[r²SCAN] amorphous InGaZnO4, O atom (neighbours Ga at 1.81 Å (which has 4 O), Zn at 1.94 Å (4 O), Zn at 2.01 Å (3 O), Zn at 2.46 Å (5 O); 2.49 Å from the defect) at interstitial H (charge -1; as H on metal; nearest metals Zn at 1.7 Å, Zn at 1.8 Å, Ga at 3.0 Å, Ga at 3.0 Å and Zn at 3.2 Å) (remark: such values missed their lab check; a learned potential made the glass; usually not the lowest form at this charge; the sign means little, as η is near 1): ¹⁷O quadrupole coupling constant (C_Q) = 3.21 MHz, asymmetry ηQ of the quadrupole coupling tensor = 0.88